DFT results

crystal	symmetry	method	energy relative to the composition-weighted average of BaAu₂SiSe₄ and BaAg₂SiSe₄ in their I222 forms [meV/atom]	hole effective mass (harmonic mean over directions) [m0]
BaAgAuSiSe₄	C2	HSE06 hybrid DFT	3.393	0.366